First-principles data

Cu2MgSiSe3S in Cm, No. 8 / DFT (r2SCAN) / Mg NQCC (absolute value): 5.63 MHz / Mg NQR frequency ν_NQR (highest line): 1.67 MHz / principal EFG component V_zz at the Si site: -0.122 ×10²¹ V/m² / silicon electric field gradient (EFG) asymmetry parameter: 0.78 / principal EFG component V_zz at the S site: 10.4 ×10²¹ V/m² / sulfur electric field gradient (EFG) asymmetry parameter: 0.17
ordered Na0.25Li0.75NH2 in I-4, No. 82 / DFT (r2SCAN) / N NQCC (absolute value): 3.75 MHz / N NQR frequency ν_NQR (highest line): 3.57 MHz